Computed values

Formula & Space group & Theory & E_form [eV/atom] \\
\hline
LiRhAl2 & Fm-3m & r2SCAN+rVV10 & -0.72 \\